Simulation summary

Within binary-encounter-Bethe (BEB) theory on G0W0 levels//ωB97X-D3(BJ), gaseous AsH(OH) (name: hydrido(hydroxo)arsenic) (remark: this method missed its lab check) is found to have a σ_max (total electron-impact ionization) of 6.40 Å².
W substituting for Hf near the interface of amorphous HfO2 on single-layer WSe2 (site in the amorphous HfO2 film, 3.4 Å off interface 1, CN = 6 (O)) was studied in TASK (remark: one site in one model; one charge is only metastable; the same calculation in HSE06 missed its lab check), where its (0/-1) charge transition level above the VBM of monolayer WSe2 equals 2.05 eV.